Computed values

Ruddlesden-Popper Sr5Ti4O13, (001) film at -1% biaxial strain, space group Ccce, the ideal Ruddlesden-Popper cell's axes a ≤ b, single domain at 0 K and fixed strain by r2SCAN+rVV10 with PBEsol's Born charges and ε∞ (remark: this method missed its lab check) => out-of-plane dielectric constant between fields of ±1 MV/cm 56.5, through-thickness polarization induced by a 1 MV/cm field 4.91 μC cm⁻², out-of-plane energy storage density at 1 MV/cm 2.44 J/cm³
an isolated pair of neutral As and Cd atoms, lowest electronic state found, relative to the separate atoms by scalar-relativistic CCSD(T) (remark: not checked against measurements) => energy relative to the separated atoms at R = 0.8 Å 468.1 eV, energy relative to the separated atoms at R = 0.9 Å 291.0 eV, energy relative to the separated atoms at R = 1 Å 179.5 eV, energy relative to the separated atoms at R = 1.1 Å 112.0 eV, energy relative to the separated atoms at R = 1.2 Å 70.85 eV, energy relative to the separated atoms at R = 1.3 Å 45.56 eV
wurtzite-structure GaN with 16.7% of its cation sites occupied by In, stress-free, one quasi-random Ga40In8N48 cell, single domain by r2SCAN+rVV10 (remark: not checked against measurements) => e33 0.89 C/m², e31 -0.48 C/m², e15 -0.34 C/m², effective thin-film piezoelectric coefficient e31,f -0.73 C/m²
the reaction Al(acac)(CH3)* → Al(acac)* + CH3* on Al-terminated θ-CuAl2(001), acac: acetylacetonate by r2SCAN+rVV10//rev-vdW-DF2 (remark: the same calculation in rev-vdW-DF2 missed its lab check) => transition-state energy relative to the adsorbed reactant 1.46 eV
gallium zinc oxide (amorphous, 1 Ga per 5 Zn), O atom (bonded to 4 Zn; 3.53 Å from the defect) at an O vacancy (charge +2; the missing O was bonded to 4 Zn; nearest metals Zn at 2.4 Å, Zn at 2.5 Å, Zn at 2.5 Å, Zn at 2.7 Å and Zn at 3.6 Å) by r2SCAN meta-GGA (remark: such values missed their lab check; a learned potential made the glass) => C_Q (e²qQ/h) of ¹⁷O 2.55 MHz, quadrupolar asymmetry parameter ηQ 0.54
a regular O atom near the interface of amorphous SiO2 on amorphous InGaZnO4 (model 2), 5.7 Å into the amorphous SiO2 from interface 2, total charge +1, reaction: O-H → H on another O, sought towards the channel's middle by HISS (remark: one path at one site in one model; not checked against measurements) => energy barrier from the initial state to the transition state 0.22 eV, barrier height for the reverse reaction 0.34 eV, reaction energy ΔEr (EFS − EIS) -0.13 eV
gallium zinc oxide (amorphous, 5 Ga per 1 Zn), O atom (bonded to 2 Ga and 1 Zn; 2.57 Å from the defect) at an O vacancy holding one H (charge +1; as H on metal; the missing O was bonded to 3 Ga; nearest metals Ga at 1.7 Å, Ga at 1.8 Å, Ga at 2.2 Å, Ga at 3.5 Å and Ga at 3.5 Å) by LAK on r2SCAN geometries (remark: such values missed their lab check; a learned potential made the glass) => C_Q (e²qQ/h) of ¹⁷O 3.85 MHz
amorphous In2O3 (a-In2O3), O atom (neighbours In at 2.10 Å (which has 5 O), In at 2.21 Å (6 O), In at 2.21 Å (6 O); 2.48 Å from the defect) at an O vacancy (charge +2; the missing O was bonded to 3 In; nearest metals In at 2.5 Å, In at 2.7 Å, In at 2.8 Å, In at 2.9 Å and In at 3.6 Å) by LAK on r2SCAN geometries (remark: such values missed their lab check; a learned potential made the glass) => C_Q (e²qQ/h) of ¹⁷O 2.86 MHz, quadrupolar asymmetry parameter ηQ 0.36
gaseous BBr3(OMe2)⁺, doublet, cation of: tribromo(dimethyl ether)boron by ωB97X-D3(BJ) => largest Br–B–O bond angle 114 degrees
InAs (F-43m) with Si on 3.12% of the As sites (5.6×10²⁰ cm⁻³), periodic array of neutral dopants, at the undoped r2SCAN+rVV10 lattice, no spin-orbit coupling by TASK on r2SCAN geometries (remark: not checked against measurements) => height of the valence-band maximum (VBM) above the Fermi energy 0.178 eV, conduction band minimum relative to the Fermi level 0.838 eV
interfacial W in the Ru(0001)/β-Si3N4(0001) coincidence-lattice supercell, one solute atom per 1.58 nm², matched at 25:3 surface cells, rotated by 30°, Si3N4 strained by 2.6% and 2.6% by RPBE (remark: the same calculation in r2SCAN missed its lab check; an idealized interface, with no sites tried inside the Si3N4) => effect of solute on work of separation, per solute atom, Rice-Wang (positive = cohesion-enhancing, negative = embrittling), Ru-side fracture surface carrying the solute 0.06 eV
aqueous cleavage of the Si-Si bond of Si(SiH3)(NH2)(OH)-SiH3 (a cluster model of silicon with nitrogen) by OH⁻, 3 further explicit waters, etchant at 1 mol/L, associative path by PBE0-D3(BJ)/SMD//B3LYP-D4 (remark: this method missed its lab check; the change with temperature is unreliable) => log10 of the Eyring rate constant per bond (s⁻¹) at 80 °C and 1 M etchant 4.8
extra Sb atom in organosilicate low-k glass (SiCOH) with one methyl group bonded to each Si, charge 0, mean over cells' lowest sites by r2SCAN+rVV10 on r2SCAN geometries (remark: not checked against measurements; the glass is a bond-switching model) => dissolution energy relative to bulk Sb 2.04 eV, formation energy with μ_Sb set to the energy of an isolated Sb atom -0.75 eV
non-crystalline In–Ga–Zn oxide with [In]:[Ga]:[Zn] = 1:2:1, O atom (bonded to 1 In and 2 Ga; 3.28 Å from the defect) at interstitial H (charge +1; as a hydroxyl; nearest metals Ga at 2.4 Å, Ga at 2.4 Å, Zn at 2.4 Å, Ga at 2.7 Å and Zn at 2.9 Å) by LAK on r2SCAN geometries (remark: such values missed their lab check; a learned potential made the glass) => C_Q (e²qQ/h) of ¹⁷O 5.17 MHz
surface reaction CH2C(CH)CH2(ads) + O(ads) → CH2C(C)CH2(ads) + OH(ads) on Ru(10-11) by RPBE//rev-vdW-DF2 => activation barrier with respect to the separately adsorbed reactants 1.10 eV
amorphous Si4O5N2, reaction Si-N + HF → Si-F + H-N of one molecule with one Si-N bond, at one 1.62 Å bond picked for a low transition state, with the attacked Si bonded to 3 N and 1 O, and the leaving N to 2 Si at an angle of 142° to the bond by r2SCAN+rVV10 (remark: not checked against measurements; a learned potential made the glass) => energy of the molecular precursor state relative to the gas-phase molecule plus the empty glass -0.58 eV
wurtzite aluminum nitride, N-on-Al antisite, charge +3, spin 1/2, about Cs symmetry, nucleus: Al with 4 N at 1.88 to 1.91 Å, 4.77 Å from the atom with the most spin, mean of 2 alike by HSE06 hybrid DFT (remark: the isotropic part lacks core polarization) => isotropic ²⁷Al HFCC 1.08 MHz, ²⁷Al anisotropic hyperfine constant b (A∥ = a + 2b) 0.21 MHz
the reaction SiH4* → SiH3* + H* on Mo(110) precovered with 4.5 N(CH3)2 per nm², 1.12 nm² cell by optB88-vdW//rev-vdW-DF2 (remark: the same calculation in rev-vdW-DF2 missed its lab check on clean surfaces' barriers; the layer rearranges into a higher form than its reference, and a lower one may exist) => transition-state energy relative to the separately adsorbed products 1.34 eV, ETS relative to the gas-phase reactant -0.71 eV
an isolated pair of neutral Nb and Te atoms, lowest electronic state found, the interaction energy over the bare nuclei's repulsion by scalar-relativistic r2SCAN (remark: not checked against measurements) => screening function at an interatomic distance of 0.35 Å 0.0953, screening function at an interatomic distance of 0.4 Å 0.0747, screening function at an interatomic distance of 0.45 Å 0.0602, screening function at an interatomic distance of 0.5 Å 0.0498, screening function at an interatomic distance of 0.6 Å 0.0345, screening function at an interatomic distance of 0.7 Å 0.0234
Sb_2/α-cristobalite SiO2(101), F coverage 4.9 per nm², lowest heaped or upright form by r2SCAN+rVV10 => shortest Sb-Sb internuclear distance in the cluster 2.47 Å, distance to the nearest surface F atom 3.63 Å, sum of the Bader charges of the cluster atoms 0.05 e, total Hirshfeld spin moment of the cluster 0.0 μ_B, binding energy of the cluster to the surface, relative to the free cluster in the same frozen geometry (positive if bound) 0.21 eV
additional molybdenum atom in the amorphous Si2N2O matrix, charge 0, mean over cells' lowest sites by r2SCAN+rVV10 on r2SCAN geometries (remark: not checked against measurements; a learned potential made the glass; the guest binds to a flaw of the glass in some cells; the glass settled further in some cells) => dissolution energy relative to bulk Mo 2.54 eV, formation energy with μ_Mo set to the energy of an isolated Mo atom -3.44 eV
Zn/Hf co-doped rocksalt AlN with 4.17% Zn and 4.17% Hf on the cation sites, stress-free, one quasi-random Al44Zn2Hf2N48 cell by DFT-LDA (remark: the same calculation in r2SCAN+rVV10 missed its lab check) => energy referenced to the wurtzite polymorph 207.7 meV per formula unit
gas-phase reaction TaCl5 + H2 → TaHCl4 + HCl by r2SCAN-D4//PBE0-D3(BJ) (remark: not checked against measurements; the saddle lies below the separated products) => ΔH‡ (298 K), one step, relative to separated reactants 110.2 kJ/mol
isolated aluminum adatom on an unsupported 2H-WSe2 monolayer by dielectric-dependent range-separated hybrid r2SCAN (remark: such values missed their lab check) => ε(0/+) − Ev 1.76 eV, Ec − ε(0/+) 0.82 eV, (+1/0) transition level referenced to vacuum -4.01 eV, ε(-/0) − Ev 2.44 eV, Ec − ε(-/0) 0.14 eV, (0/-1) transition level referenced to vacuum -3.33 eV
an isolated pair of neutral He and W atoms, lowest electronic state found, spin-unrestricted by scalar-relativistic r2SCAN => 2M_S at R = 1.1 Å 4, 2M_S at R = 1.2 Å 4, 2M_S at R = 1.3 Å 4, 2M_S at R = 1.4 Å 4, 2M_S at R = 1.5 Å 4, 2M_S at R = 1.6 Å 6
gaseous NbO(NEt2)3 by PBE0-D3(BJ) => permanent electric dipole moment 3.12 D, ε_HOMO -5.77 eV, calculated energy difference between the LUMO and the HOMO 5.48 eV, zero-point energy (ZPE) 1101.4 kJ/mol, standard molar entropy at 298 K 685 J/(mol K), harmonic vibrational frequency of the most intense IR band 2975 cm-1
gas-phase dissociative ionization e⁻ + AlH2(OEt) → AlH2⁺ + OEt + 2 e⁻ by PBE0-D3(BJ)//ωB97X-D3(BJ) (remark: not checked against measurements; a structure keeps a stray imaginary mode) => Eth (thermochemical, 0 K) 11.84 eV
amorphous HfO2 with 6.7 OH per nm², reaction Hf(NEtMe)4 → HfC12H32N4(H)* (in which the surface's O-H bond parts, with what it took from the surface in brackets; Hf(NEtMe)4 = tetrakis(ethylmethylamido)hafnium) at a full inhibitor layer of butylphosphonic acid (bound by BuPO3H2 + OH* → PC4H10O3* + H2O; 3.3 per nm²), 1.19 nm² cell, gas at 10 Pa by transition-state theory on optB88-vdW//r2SCAN+rVV10 (remark: not checked against measurements; an unconfirmed saddle; one patch of a glass that a learned potential made; the product can fall back, so it assumes a further step that takes 1 s; with estimated vibrations) => base-10 logarithm of the per-site net rate in s⁻¹ at 150 °C, assuming no competing reactions -15.1, base-10 logarithm of the per-site net rate in s⁻¹ at 250 °C, assuming no competing reactions -16.1, base-10 logarithm of the per-site net rate in s⁻¹ at 350 °C, assuming no competing reactions -16.8
gaseous MoO2Cl2, name: dichlorodioxomolybdenum by binary-encounter-Bethe (BEB) theory on Hartree-Fock orbitals with an ωB97M-V threshold (remark: not checked against measurements; Hartree-Fock's electronic state may differ from DFT's) => total electron-impact ionization cross section at 200 eV 9.36 Å², total electron-impact ionization cross section at 500 eV 5.70 Å², total electron-impact ionization cross section at 1000 eV 3.51 Å²
amorphous InGaZnO4 (a-InGaZnO4), Zn atom (bonded to 4 O; 3.23 Å from the defect) at an O vacancy holding two H (charge +2; as one H on metal and a hydroxyl; the missing O was bonded to 2 In, 1 Ga and 1 Zn; nearest metals Ga at 2.0 Å, In at 2.2 Å, Zn at 2.5 Å, In at 2.5 Å and Zn at 3.2 Å) by HSE06 on r2SCAN geometries (remark: such values missed their lab check; a learned potential made the glass) => ⁶⁷Zn quadrupole coupling constant (C_Q) -25.3 MHz
one B atom on free-standing pristine hexagonal bilayer SiO2, where it lands by r2SCAN+rVV10 => net spin magnetisation 1 μ_B
gaseous MnO3Cl⁻, doublet, anion of: chlorotrioxomanganese by ωB97X-D3(BJ) => shortest distance from the central manganese atom to a ligand oxygen atom 1.570 Å, longest Mn(center)–O(ligand) distance 1.600 Å, R_Mn–Cl 2.197 Å, smallest Cl–Mn–O bond angle 103 degrees, largest Cl–Mn–O bond angle 106 degrees, minimum bond angle θ(O–Mn–O) 111 degrees